{"formula": "Co substituting for Si at the coincidence interface of B20 CoSi(001) with TiN(001)", "case": "0.77 nm² per antisite atom, 4:9 surface unit cells, rotation angle 0°, misfit strains of -2.4% and -2.4% taken up by TiN", "xc": "PBEsol", "remark": "not checked against measurements; an idealized interface, with no sites tried inside the TiN; the interface was relaxed in a higher electronic state", "segregation energy from a substitutional site in bulk CoSi (negative if bound) (most stable site) [eV]": -1.30}
{"formula": "Cl substituting for Co at the coincidence interface of B20 CoSi(001) with Ta-terminated WC-type TaN(0001)", "case": "substituting on the most open Co site, one solute atom per 1.54 nm², matched at 8:21 surface cells, rotated by 0°, TaN strained by -0.5% and -1.5%", "xc": "r²SCAN", "remark": "not checked against measurements; an idealized interface, with no sites tried inside the TaN; the host has moments that may be an artifact; the interface was relaxed in a higher electronic state", "segregation energy from a substitutional site in bulk CoSi (negative if bound) [eV]": -2.76}
{"formula": "Al on the Co site at the coincidence interface between B20 CoSi(001) and O-terminated α-quartz SiO2(0001)", "case": "substituting for Co 0.5 Å from the interface plane, towards the SiO2, one solute atom per 1.54 nm², matched at 8:7 surface cells, rotated by 0°, SiO2 strained by 2.9% and 1.8%", "xc": "r²SCAN", "remark": "not checked against measurements; an idealized interface, with no sites tried inside the SiO2; the partner has distorted; the host has moments that may be an artifact; the interface was relaxed in a higher electronic state; the boundary rebuilt around the solute; the solute relaxes over 1 Å off that site", "segregation energy from a substitutional site in bulk CoSi (negative if bound) [eV]": -2.36}